First-principles data

* 2×1-reconstructed Si(100) with both atoms of each dimer terminated by one H apiece, reaction Si-H* + HfCl4 → Si-Cl* + HfHCl3 at a full inhibitor layer of butylphosphonic acid (bound by BuPO3H2 + H* → PC4H10O3* + H2; 5.1 per nm²), less one molecule per cell,, 1.18 nm² surface unit cell: optB88-vdW//r2SCAN+rVV10 (remark: not checked against measurements) transition-state energy relative to the separated reactants 0.82 eV, reaction barrier from the adsorbed state 1.98 eV, transition-state destabilization by the inhibitor (positive if raised), inhibited minus uninhibited surface at their respective best sites 0.23 eV, energy change of reaction from isolated reactants to adsorbed products 0.36 eV, net reaction energy with reactants and products at infinite separation 1.19 eV
* a-HfO2 with a surface OH coverage of 6.7 per nm², reaction O-H* + Hf(NMe2)4 → O-Hf(NMe2)3* + HNMe2 (Hf(NMe2)4 = tetrakis(dimethylamido)hafnium) at a full inhibitor layer of ethanol (bound by EtOH + OH* → C2H5O* + H2O; 5.9 per nm²), 1.19 nm² surface unit cell: HSE06-D3(BJ)//r2SCAN+rVV10 (remark: not checked against measurements; a lower path may exist; from a constrained structure, not a true saddle; one patch of a glass that a learned potential made) transition-state energy relative to the separated reactants 3.44 eV, reaction barrier from the adsorbed state 4.36 eV, transition-state destabilization by the inhibitor (positive if raised), inhibited minus uninhibited surface at their respective best sites 5.50 eV
* amorphous Si3N4 with 4.3 NH2 and 4.3 NH per 100 Å² of surface, reaction N-H* + WCl5 → N-WCl4* + HCl at a full inhibitor layer of acetic acid (bound by AcOH + NH2* → C2H3O2* + NH3; 4.3 per nm²), 1.16 nm² surface unit cell: optB88-vdW//r2SCAN+rVV10 (remark: not checked against measurements; its edge-sharing tetrahedra may be unusually reactive; one patch of a glass that a learned potential made; the slab has a lower form) transition-state energy relative to the separated reactants 0.64 eV, reaction barrier from the adsorbed state 1.71 eV, transition-state destabilization by the inhibitor (positive if raised), inhibited minus uninhibited surface at their respective best sites 2.13 eV, energy change of reaction from isolated reactants to adsorbed products -0.83 eV, net reaction energy with reactants and products at infinite separation -0.24 eV
* clean W(110), reaction [C4H11O3Si]* + Mo(CO)6 → [C4H11O3Si]Mo(CO)5* + CO at a full inhibitor layer of butyltrihydroxysilane (bound by Si(nBu)(OH)3 → SiC4H11O3* + ½ H2; 5.4 per nm²), less one molecule per cell,, 1.48 nm² surface unit cell: optB88-vdW//r2SCAN+rVV10 (remark: not checked against measurements; from a constrained structure, not a true saddle; the reference layer relaxed to a lower form; the top may be a constrained point on the way into the layer) transition-state energy relative to the separated reactants 2.14 eV
* fluorinated rutile SnO2 (110) facet with 9.3 × 10¹⁴ F atoms/cm², ligand transfer F* + AlCl(CH3)2 → CH3* + AlFCl(CH3), which hands CH3 to a top Sn atom (originally bonded to 5 O and 1 F), surface unit cell of 1.29 nm²: HSE06-D3(BJ)//r2SCAN+rVV10 (remark: r2SCAN+rVV10 missed its lab check on barriers; a barrierless path may exist; a higher saddle may lie on the way; a lower path may exist; much of the barrier may be the way back from a partly reacted state; other bonds change too; sensitive to the slab's thickness; the path was followed in a higher electronic state) transition-state energy relative to the separated reactants -0.02 eV, ETS − E_products(ads) 1.96 eV
* P2O5-SiO2 glass with an atomic ratio Si:P of 8:1 (model composition Si32P4O74), reaction P-O + HF → P-F + H-O of one molecule with one P-O bond, lowest obtained in a survey of bonds of the same type: r2SCAN on r2SCAN+rVV10 geometries (remark: barely checked against measurements; the glass is a bond-switching model; probably about 0.2 eV too low, to judge by coupled cluster on molecules; a higher saddle may lie on the way; the H passes by way of another atom) transition state energy ETS (referenced to the free gas and pristine glass) 0.51 eV
* clean Mo(110), reaction [C5H7O2]* + MoCp2H2 → H* + [C5H7O2]MoH(C5H5)2* (MoCp2H2 = bis(cyclopentadienyl)dihydridomolybdenum) at a full inhibitor layer of acetylacetone (enol) (bound by Hacac → C5H7O2* + ½ H2; 3.3 per nm²), less one molecule per cell,, 1.54 nm² surface unit cell: r2SCAN+rVV10 (remark: not checked against measurements; from a constrained structure, not a true saddle) transition-state energy relative to the separated reactants 4.39 eV, reaction barrier from the adsorbed state 5.22 eV
* a-SiO2 with a surface OH coverage of 4.1 per nm², reaction [C4H12NSi]* + Ru(acac)2(CO)2 → [C4H12NSi]Ru(acac)2(CO)* + CO (Ru(acac)2(CO)2 = bis(acetylacetonato)dicarbonylruthenium) at a full inhibitor layer of bis(dimethylamino)dimethylsilane (bound by SiMe2(NMe2)2 + H* → SiC4H12N* + C2H7N; 2.1 per nm²), less one molecule per cell,, 1.45 nm² surface unit cell: rev-vdW-DF2//r2SCAN+rVV10 (remark: not checked against measurements; one patch of a glass that a learned potential made; the reference layer relaxed to a lower form; the slab has a lower form) transition-state energy relative to the separated reactants 1.42 eV, reaction barrier from the adsorbed state 2.37 eV, energy change of reaction from isolated reactants to adsorbed products 0.54 eV, net reaction energy with reactants and products at infinite separation 0.54 eV
* organosilicate glass (SiCOH) with CH2 as a quarter of its bridges (modelled as Si32C16O48H32), reaction Si-O + HF → Si-F + H-O of one molecule with one Si-O bond, at one 1.62 Å bond picked for a low transition state, with the attacked Si bonded to 3 O and 1 C, and the leaving O to 2 Si at an angle of 127° to the bond: r2SCAN+rVV10 (remark: barely checked against measurements; the glass is a bond-switching model; probably about 0.2 eV too low, to judge by coupled cluster on molecules; the attacked bond doesn't fully break) transition state energy ETS (referenced to the free gas and pristine glass) 0.43 eV, barrier to reaction from the molecule's energetically most favourable state beside the bond 1.02 eV
* monoclinic ZrO2(-111), hydroxylated (4.5 bridging OH per nm²), reaction O-H* + HfCp(NMe2)3 → O-Hf(NMe2)3* + CpH (HfCp(NMe2)3 = (cyclopentadienyl)tris(dimethylamido)hafnium), 1.33 nm² surface unit cell: rev-vdW-DF2//r2SCAN+rVV10 (remark: r2SCAN+rVV10 missed its lab check on barriers; other bonds change too) transition-state energy relative to the separated reactants -0.33 eV
* clean Co(0001), reaction [C2H3O2]* + HfCl4 → Cl* + [C2H3O2]HfCl3* at a full inhibitor layer of acetic acid (bound by AcOH → C2H3O2* + ½ H2; 6.8 per nm²), less one molecule per cell,, 1.47 nm² surface unit cell: rev-vdW-DF2//r2SCAN+rVV10 (remark: not checked against measurements; from a constrained structure, not a true saddle) transition-state energy relative to the separated reactants -1.82 eV, reaction barrier from the adsorbed state 0.36 eV
* bare TiN(100), reaction [C2H3O2]* + WCl5 → Cl* + [C2H3O2]WCl4* at a full inhibitor layer of acetic acid (bound by AcOH → C2H3O2* + ½ H2; 5.6 per nm²), 1.78 nm² cell: optB88-vdW//r2SCAN+rVV10 (remark: not checked against measurements; an unconfirmed saddle) transition-state energy relative to the separated reactants -0.47 eV
* clean Cu(111), reaction Zr(NMe2)4 → Zr(NMe2)3* + NMe2* (Zr(NMe2)4 = tetrakis(dimethylamido)zirconium) at a full inhibitor layer of butanethiol (bound by BuSH → C4H9S* + ½ H2; 6.1 per nm²), less one molecule per cell,, 1.48 nm² surface unit cell: rev-vdW-DF2//r2SCAN+rVV10 (remark: not checked against measurements; a higher saddle may lie on the way; a surface atom is drawn up, over an unknown barrier; an unconfirmed saddle) transition-state energy relative to the separated reactants 3.15 eV, reaction barrier from the adsorbed state 3.69 eV, transition-state destabilization by the inhibitor (positive if raised), inhibited minus uninhibited surface at their respective best sites 4.01 eV
* As2Se3 (amorphous), reaction As-Se + H2O → As-OH + H-Se of one molecule with one As-Se bond, one typical bond, r = 2.43 Å, θ(As–Se–As) = 98°, nearest neighbors of attacked As: 3 Se, of leaving Se: 2 As: r2SCAN+rVV10 (remark: barely checked against measurements; a learned potential made the glass; probably about 0.2 eV too low, to judge by coupled cluster on molecules) transition state energy ETS (referenced to the free gas and pristine glass) 1.27 eV, barrier to reaction from the molecule's energetically most favourable state beside the bond 1.57 eV
* porous carbon-doped oxide (SiCOH) with a methyl-to-silicon ratio of 2:3 (Si27C18O45H54 supercell), reaction Si-CH3 + HCl → Si-Cl + CH4 of one molecule with one Si-CH3 bond, at a typical Si–C linkage of 1.83 Å, target Si bonded to 3 O and 1 C, leaving C to 3 H and 1 Si, with Si–C–X angles of 110°, 110° and 112°: PBE0-D3(BJ) on r2SCAN+rVV10 geometries (remark: barely checked against measurements; the glass is a bond-switching model; probably about 0.2 eV too low, to judge by coupled cluster on molecules) transition state energy ETS (referenced to the free gas and pristine glass) 1.75 eV, barrier to reaction from the molecule's energetically most favourable state beside the bond 2.11 eV
* amorphous SiOCN with 11 at.% H (Si40O40N18C10H14 model), reaction Si-C + HF → Si-F + H-C of one molecule with one Si-C bond, at one 1.98 Å bond picked for a low transition state, with the attacked Si bonded to 2 O, 1 N and 1 C, and the leaving C to 2 H and 2 Si at angles of 97°, 109° and 140° to the bond: r2SCAN+rVV10 (remark: barely checked against measurements; the glass is a bond-switching model; probably about 0.2 eV too low, to judge by coupled cluster on molecules) transition state energy ETS (referenced to the free gas and pristine glass) 0.51 eV, barrier to reaction from the molecule's energetically most favourable state beside the bond 1.12 eV